Simulation summary

formula & symmetry & functional & remark & largest on-site spin moment [μ_B] \\
\hline
Ni$_2$SbPS$_6$ & P31m & rev-vdW-DF2 & doubtful: the moment doesn't fit the electron count, so bands are partly filled on this k-mesh & 0.482 \\